Calculated properties

Q: What does DFT-PBEsol give for V_{La}× (next to 2 P, 3 S and 1 Si) in monoclinic La6P2S3Si [C2/m] (supercell of 36 atoms) (remark: doubtful: it relaxed to a cell whose proportions differ from the given one's by over 8%)?
A: The density of electronic states g(E) within roughly 0.4 eV on either side of the Fermi level is 0.314 states/eV per atom.

Task: estimate the revM06 result for KNbO3 [P4mm].
Answer: calculated largest energy gap near the Fermi level 5.011 eV and calculated HOMO-LUMO gap 5.011 eV

Q: What does DFT-r2SCAN give for orthorhombic Al8CuNi4Rh [Cmmm]?
A: The Rh–neighbour distance averaged over the 14 closest atoms is 2.674 Å.

Q: What does DFT-PBEsol give for a rhombohedral Nb4W3(0001) slab [R-3m] (19.4-Å-thick slab) (remark: doubtful)?
A: The density of electronic states g(E) within roughly 0.2 eV on either side of the Fermi level is 0.697 states/eV per atom.

Task: estimate the HISS result for a (110) film of MgZn2Zr (~9 Å thick, outermost Mg replaced by In).
Answer: calculated electronic band gap 0.00 eV

Q: What does GAM give for a monoclinic Ag2CdGeSe3Te(010) slab [Cm] (8.4-Å-thick slab) (remark: doubtful: it includes the strain energy of another functional's geometry)?
A: The E_surf is 0.21 J m-2.

Q: What does DFT-PBEsol give for a (110) film of AgTe2Zn (~9 Å thick, outermost Te replaced by Se) (remark: doubtful: the cells may differ in a second way, such as a distortion that only some of them made, so their differences needn't come from the stated change)?
A: The work function Φ is 5.36 eV.

Task: estimate the DFT-HSE06 result for triclinic CsS2SeTi [P-1].
Answer: calculated lowest direct bandgap 1.826 eV and harmonic average of the effective mass of holes over crystal directions 1.262 m₀

Q: What does DFT (LDA) give for a rhombohedral Au3BaSi(11-20) slab [R3m] (16.9-Å-thick slab) (remark: doubtful: the cells may differ in a second way, such as a distortion that only some of them made, so their differences needn't come from the stated change)?
A: The work function Φ is 3.94 eV.

Q: What does DFT-HSE06 give for the (001) surface of Lu2TiO5 [Cmcm] (10.3 Å film)?
A: The ionization energy is 5.43 eV.

Task: estimate the DFT-HSE06 result for a cubic HfInNiPt(110) slab [F-43m] (4.5-Å-thick slab).
Answer: work function Φ 4.18 eV

Task: estimate the DFT-PBEsol result for Au_{Pt} in tetragonal CuGaPt2 [P4/mmm] (x_Au = 25%).
Answer: density of electronic states g(E) within roughly 0.4 eV on either side of the Fermi level 0.257 states/eV per atom

Q: What does DFT-HSE06 give for Br_{S} in tetragonal ordered BeS0.5Se0.5 [I-42d] (sublattice concentration 1/8)?
A: The calculated largest energy gap near the Fermi level is 3.163 eV and the calculated HOMO-LUMO gap is 0.000 eV.

Q: What does DFT-r2SCAN give for monoclinic AlGaIn3P5 [Pm]?
A: The effective mass of electrons is 0.16 m₀.

Q: What does DFT-r2SCAN give for Br_{S} (next to 3 Ba and 3 Y) in trigonal BaS3Y2 [P-3m1] (x_Br = 16.7%)?
A: The density of electronic states g(E) within roughly 0.4 eV on either side of the Fermi level is 0.434 states/eV per atom.

Task: estimate the DFT-r2SCAN result for Ga_{Ge} in trigonal Al3Ge2NiY3 [P31m] (sublattice concentration 1/6).
Answer: a-axis lattice constant 6.931 Å, c 4.173 Å, ⟨dNN⟩ (dopant site, 9-fold coordination) 2.886 Å and change in average atomic volume 0.112 %